{"formula": "CaZn2As2", "sg": "P-3m1", "xc": "r²SCAN", "specific heat c_v at 298 K [J g⁻¹ K⁻¹]": 0.371}
{"formula": "Li3Y3HfS8", "sg": "R-3m", "xc": "r²SCAN", "specific heat c_v at 298 K [J g⁻¹ K⁻¹]": 0.475}
{"formula": "Sr10MgRu4O20", "sg": "I4/m", "xc": "r²SCAN", "specific heat c_v at 298 K [J g⁻¹ K⁻¹]": 0.441}
{"formula": "Rb2LuScS4", "sg": "P-3m1", "xc": "r2SCAN+rVV10", "specific heat c_v at 298 K [J g⁻¹ K⁻¹]": 0.359}
{"formula": "CaMg2F6", "sg": "C2/m", "xc": "r²SCAN", "specific heat c_v at 298 K [J g⁻¹ K⁻¹]": 0.915}
{"formula": "RbMgBO3", "sg": "P213", "xc": "r²SCAN", "specific heat c_v at 298 K [J g⁻¹ K⁻¹]": 0.618}
{"formula": "Al3O3(PO4)", "sg": "R3m", "xc": "r²SCAN", "specific heat c_v at 298 K [J g⁻¹ K⁻¹]": 0.756}
{"formula": "BiB3O6 (bismuth triborate)", "sg": "Pca21", "xc": "r²SCAN", "specific heat c_v at 298 K [J g⁻¹ K⁻¹]": 0.397}
{"formula": "Gd2HfO5", "sg": "Pnma", "xc": "r²SCAN", "specific heat c_v at 298 K [J g⁻¹ K⁻¹]": 0.279}
{"formula": "LiTaO3", "sg": "P-1", "xc": "r²SCAN", "specific heat c_v at 298 K [J g⁻¹ K⁻¹]": 0.391}
{"formula": "K2AgSb", "sg": "Cmcm", "xc": "r2SCAN+rVV10", "specific heat c_v at 298 K [J g⁻¹ K⁻¹]": 0.317}
{"formula": "GaVO4 (gallium vanadate)", "sg": "Cmcm", "xc": "r²SCAN", "specific heat c_v at 298 K [J g⁻¹ K⁻¹]": 0.579}